Calculated properties

gaseous RuH(SiHCl2)(CO)4 / ωB97X-D3(BJ) / dipole moment: 3.75 D